Computed values

LaHfZn2 [P4/mmm] / DFT (r2SCAN) / states at the Fermi level 0.70 per eV per atom
Cr3Pd12In [P4/mmm] / DFT (r2SCAN) / states at the Fermi level 1.16 per eV per atom